Computed values

When a crystalline Ta3Zn electrode on a-ZrO2 is calculated with DFT-r2SCAN (remark: a learned potential made the glass; this method failed its lab check), the WF_eff is 3.643 eV.